Computed values

rhombohedral ordered Ge1.5Sn1.5N4 [R-3m], ε_biax = +2% in the (11-20) plane by PBE+D3(BJ) → harmonic mean of the directional hole effective masses 0.754 m_e
ScGe2SbSe5 [P3m1], -3% uniaxial strain along [1-100] by DFT-LDA → elastic strain energy 5.545 meV atom⁻¹, uniaxial normal stress (compression negative) -2.552 GPa
Mg2CdZn3O6 [P3m1], +3% biaxial strain in the (0001) plane by MACE-MPA-0 (machine-learned potential) → elastic strain energy 10.95 meV atom⁻¹, average in-plane normal stress (+ tensile, − compressive) 4.297 GPa
MgFeO3 [R-3], +2% uniaxial strain along [0001], other dimensions held by PET-OMat-S (machine-learned potential) → elastic strain energy 2.778 meV atom⁻¹, uniaxial normal stress (compression negative) 4.156 GPa
orthorhombic TaPt2Si [Pmc21] by r²SCAN → calculated Eg 0.00 eV
hexagonal InAu2 [P63/mmc], P = 15 GPa by PBE+D3(BJ) → density of states within about 0.2 eV of the Fermi energy 0.213 states/eV per atom
CuPt-ordered InGaP2 [R3m], +1% uniaxial strain along [0001] by PW91 → calculated Eg (direct) 0.452 eV; vs experiment: unstrained Ga0.5In0.5P (CuPt-ordered, R3m): band gap = 1.85 eV (298 K, ordered alloy, smallest gap observed)
rhombohedral ordered Ta0.75Nb0.25Co2 [R3m], +3% (0001) biaxial strain, out-of-plane dimension fixed by GGA-PBE (remark: doubtful) → elastic strain energy 35.93 meV atom⁻¹